| Compound | Case | Functional | Remark | Result |
|---|---|---|---|---|
| RhCl(PF3)2* → RhCl(PF3)* + PF3* on Rh(111) | - | harmonic transition-state theory on r²SCAN+rVV10//rev-vdW-DF2 | the same calculation in rev-vdW-DF2 missed its lab check on barriers; it probably has a faster way to split; the slab's lower magnetic state isn't used | log10 k<sub>f</sub>(200 °C) in s⁻¹ 11.1; log10 k<sub>f</sub>(300 °C) in s⁻¹ 11.5; log10 k<sub>f</sub>(400 °C) in s⁻¹ 11.7; log10 k<sub>b</sub> (s⁻¹ per site, unit coverages) at 300 °C 6.8; log10 of the reaction probability per gas-surface collision at 300 °C 0.0 |
| clean Cu(111) | isopropoxodimethylaluminium adsorbed, supercell area 0.88 nm², p<sub>gas</sub> = 10 Pa | transition-state theory on rev-vdW-DF2//r²SCAN+rVV10 | this method missed its lab check on desorption | lg θ<sub>eq</sub> for molecular adsorption at 250 °C, with no reactions considered -3.5 |